Calculated properties

amorphous InGaZnO_x (In/Ga/Zn molar ratio 2/1/3), O atom (bonded to 2 In and 2 Zn; 2.32 Å from the defect) at interstitial H (charge -1; as a hydroxyl; nearest metals Zn at 2.4 Å, Zn at 2.6 Å, In at 2.7 Å, In at 2.7 Å and Zn at 2.8 Å) by HSE06 on r2SCAN geometries (remark: such values missed their lab check; a learned potential made the glass; it may ionize in a larger cell; metals trap two of the electrons, and in HSE06 such forms are almost never as stable as charge +1; includes a lasting rearrangement of the glass) → quadrupole coupling C_Q of ¹⁷O 2.75 MHz
clean surface of InGaZnO4 in the amorphous phase, C atom (bonded to 2 F, and to O and Ga of the surface) of intact adsorbed CF2, surface coverage 0.86 nm⁻² by PBEsol ΔSCF on r2SCAN+rVV10 geometries (remark: its lab check passed, but had no case like this; one small patch, and a learned potential made the glass; at best metastable, as a reacted form is lower; a bond of the surface opens) → core-level C 1s binding energy (from the vacuum level of the adsorbate-free surface, calibrated to one measured line) 294.89 eV
AlN(0001) with a mixed 3:1 NH2:NH3 termination, one group on every top Al atom, reaction N-H* + MoO2Br2 → N-MoOBr2(OH)*, in-plane cell area 1.00 nm² by r2SCAN+rVV10 (remark: other bonds change too; the polar slab has an unscreened field) → H-O distance at the transition state (a bond that the reaction forms) 1.16 Å, Mo-N distance at the transition state (a bond that the reaction forms) 1.78 Å, N-H distance at the transition state (a bond that the reaction breaks) 1.32 Å, lower bound on the transition state's imaginary frequency 499 cm-1
MgCl2(10-14) facet, reaction Mg* + DME(g) → Mg(DME)* (DME = 1,2-dimethoxyethane) at a top Mg atom (originally bonded to 5 Cl), 1.56 nm² slab cell by rev-vdW-DF2//r2SCAN+rVV10 (remark: not checked against measurements) → reaction energy of the ligand's uptake -1.20 eV
NiAl(110) with a terrace Cl coverage of 1.1 nm⁻², etch step *AlCl2 + *Cl → AlCl3(g) (the Al is an adatom, and takes Cl from the terrace), 0.92 nm² slab cell by transition-state theory on r2SCAN+rVV10 (remark: not checked against measurements; a higher saddle may lie on the way; the products lie above the transition state) → log10 of the rate constant of crossing the barrier in s⁻¹ (25 °C) 8.4, log10 of the rate constant of crossing the barrier in s⁻¹ (250 °C) 10.2, log10 of the rate constant of crossing the barrier in s⁻¹ (600 °C) 11.2
hydrogen–krypton neutral-atom pair in isolation, zero of energy at infinitely separated atoms, lowest electronic state obtained by scalar-relativistic r2SCAN (remark: not checked against measurements) → interaction energy (0.05 Å apart) 6967.3 eV, interaction energy (0.07 Å apart) 4367.3 eV, interaction energy (0.1 Å apart) 2565.4 eV, interaction energy (0.125 Å apart) 1790.6 eV, interaction energy (0.15 Å apart) 1304.2 eV, interaction energy (0.2 Å apart) 749.8 eV
zinc-blende silicon carbide, interstitial H (H_i), 3C polytype, charge 0, spin 1/2, about Cs symmetry, nucleus: Si with 4 C at 1.87 to 1.90 Å, 2.71 Å from the atom with the most spin, mean of 3 alike by DD-PBE0 on HSE06 geometries (remark: this charge is never the stable one; the cell is far too small for this state; the isotropic part lacks core polarization) → isotropic ²⁹Si hyperfine coupling a -6.04 MHz, axial ²⁹Si hyperfine coupling b (A∥ = a + 2b) -0.54 MHz
reaction cyclo[CH(SiH2)CHCHCHCH]* → (Cp)* + SiH2* on Sc/Si-terminated ScSi(010) (axes c < a < b) by harmonic transition-state theory on r2SCAN+rVV10//rev-vdW-DF2 (remark: the same calculation in rev-vdW-DF2 missed its lab check on barriers; the program warned about an electronic state) → log10 of the forward rate constant in s⁻¹ (200 °C) 9.6, log10 of the forward rate constant in s⁻¹ (300 °C) 10.2, log10 of the forward rate constant in s⁻¹ (400 °C) 10.6, log10 of the backward rate constant in s⁻¹ (300 °C, per site at unit coverages) 1.6
PF2* → PF* + F* on the Ni/Si-terminated NiSi(010) surface (lattice parameters b < a < c) by harmonic transition-state theory on r2SCAN+rVV10//rev-vdW-DF2 (remark: the same calculation in rev-vdW-DF2 missed its lab check on barriers) → log10 of the forward rate constant in s⁻¹ (200 °C) 10.6, log10 of the forward rate constant in s⁻¹ (300 °C) 11.0, log10 of the forward rate constant in s⁻¹ (400 °C) 11.2, log10 of the backward rate constant in s⁻¹ (300 °C, per site at unit coverages) -2.5
gas-phase reaction Hf(CH3O)(MeCp)2(CH3) + HOSiH2OSiH2OH → Hf(OSiH2OSiH2OH)(CH3O)(MeCp)(CH3) + MeCpH, second reactant: a molecular model of a pair of neighbouring silanols; surface modeled: silica; MeCpH: 1-methylcyclopentadiene by PBE0-D3(BJ)//ωB97X-D3(BJ) (remark: not checked against measurements; the new group bends back onto the metal, which a surface may not allow) → reaction enthalpy at 298 K -40.1 kJ/mol
Ir(111) with a terrace F density of 8.8 per nm², etch step *IrF4 + *F → IrF5(g) (the Ir is an adatom, and takes F from the terrace), 1.02 nm² slab cell by rev-vdW-DF2//r2SCAN+rVV10 (remark: not checked against measurements; its electronic state is in doubt) → activation barrier (from the start of the path) 0.67 eV, reverse barrier (from the adsorbed products) 0.18 eV
gas-phase reaction GeH3(vinyl) → GeH3 + vinyl by a collision-limit estimate on CCSD(T)//PBE0-D3(BJ) (remark: not checked against measurements) → log10 of an upper bound on the high-pressure rate constant in s⁻¹ (200 °C) -21.1, log10 of an upper bound on the high-pressure rate constant in s⁻¹ (300 °C) -14.2, log10 of an upper bound on the high-pressure rate constant in s⁻¹ (400 °C) -9.4
S at the Cu(111)/TaN(0001) coincidence interface with N-terminated WC-type TaN, 0.66 nm² of interface per solute atom, surface cell ratio 4:3, relative rotation 30°, residual TaN strain -0.6% / -0.6% by RPBE (remark: the same calculation in r2SCAN missed its lab check; an idealized interface, with no sites tried inside the TaN; the fracture surfaces are metastable) → Rice-Wang change in the work of separation per solute atom (negative if embrittling) (solute on the TaN fracture surface) -2.35 eV
ordered Ga0.125Al0.875N [Cm], Fe atom occupying an Al lattice site (Fe_Al), ordered-alloy cell, site 2a, N coordination number 4, mean interatomic distance to these N atoms 1.90 Å by DD-RSH-CAM (remark: less sure for a partly filled d or f shell; this method missed its lab check) → transition level above valence band (+1/0) 0.48 eV, transition level below conduction band (+1/0) 5.51 eV, transition level above valence band (0/-1) 4.08 eV, transition level below conduction band (0/-1) 1.90 eV
SiCl3I adsorbed on Si-terminated Mo3Si(110) by optB88-vdW//rev-vdW-DF2 (remark: the same calculation in rev-vdW-DF2 missed its lab check on binding energies; an adsorbed state has a lower form, perhaps behind a barrier) → harmonic free energy of adsorption at 10 Pa (200 °C) 0.49 eV, harmonic free energy of adsorption at 10 Pa (300 °C) 0.74 eV, harmonic free energy of adsorption at 10 Pa (400 °C) 0.99 eV
bare Ru(0001) slab, MoCl5 adsorbed, in-plane cell area 1.01 nm² by r2SCAN+rVV10 → change in the cell's dipole moment on adsorption (positive if its positive end points outward) -0.33 e Å, change in work function on adsorption 0.55 eV, zero-point correction to the adsorption energy 0.02 eV, harmonic entropy of adsorption (250 °C, 1 bar) -201 J/(mol K)
gaseous SiCl2(OiPr), name: dichloro(isopropoxo)silicon by binary-encounter-Bethe (BEB) theory on Hartree-Fock orbitals with an ωB97M-V threshold (remark: not checked against measurements) → total electron-impact ionization cross section at 70 eV 17.5 Å², total electron-impact ionization cross section at 100 eV 17.1 Å², total electron-impact ionization cross section at 200 eV 13.6 Å², total electron-impact ionization cross section at 500 eV 7.96 Å², total electron-impact ionization cross section at 1000 eV 4.82 Å²
amorphous InGaZnO_x (In/Ga/Zn molar ratio 3/1/1), O atom (bonded to 3 In and 1 Zn; 3.10 Å from the defect) at an O vacancy (charge 0; the missing O was bonded to 2 In, 1 Ga and 1 Zn; nearest metals In at 1.4 Å, Ga at 1.7 Å, Zn at 2.5 Å, In at 2.5 Å and In at 3.7 Å) by r2SCAN (remark: such values missed their lab check; a learned potential made the glass) → quadrupole coupling C_Q of ¹⁷O 2.35 MHz, field-gradient asymmetry η 0.76
single H2O inserted into amorphous In-Ga-Zn oxide (2:1:2 cation ratio) as an intact molecule or an OH pair, charge 0, as two hydroxyls, with O bonded to Ga at 2.10 Å, Zn at 2.19 Å, In at 2.28 Å, and O bonded to Ga at 1.92 Å, Zn at 2.20 Å, In at 2.22 Å by r2SCAN (remark: a learned potential made the glass) → highest harmonic wavenumber of the defect's atoms, with the host held 3614 cm-1, mean Bader charge of that O -1.28 e
GaN in the wurtzite structure, film orientation (0001), +1% biaxial strain, lowest unconstrained path located for switching 48 formula units by r2SCAN (remark: not checked against measurements) → switching barrier 115.4 meV per formula unit
alpha-Al2O3 [R-3c], interstitial O, net spin 1 μB at charge +1 and 0 μB at charge 0 by DD-r2SCAN (remark: such values missed their lab check) → relaxation energy (charge +1, from the geometry of charge 0) 1.79 eV, Huang Rhys factor (charge +1, from the geometry of charge 0) 37, effective phonon energy (charge +1, along the +1/0 configuration coordinate) 42 meV, relaxation energy (charge 0, from the geometry of charge +1) 1.90 eV, Huang Rhys factor (charge 0, from the geometry of charge +1) 31, effective phonon energy (charge 0, along the +1/0 configuration coordinate) 56 meV
gaseous InMe2(O2CH)⁻, doublet, rearranged, anion of: (formato)dimethylindium by ωB97X-D3(BJ) → Hirshfeld charge on the In atom 0.24 e, Hirshfeld spin population on the In atom 0.73
CFO* dissociation to CF* + O* at the (111) surface of copper by optB88-vdW//rev-vdW-DF2 (remark: not checked against measurements) → reaction energy (each species adsorbed separately) 1.34 eV
gaseous SnMe3(dmae), name: (2-dimethylaminoethoxo)trimethyltin by B2GP-PLYP-D3(BJ)//ωB97X-D3(BJ) (remark: not checked against measurements) → vertical ionization energy 8.44 eV, adiabatic ionization energy 7.17 eV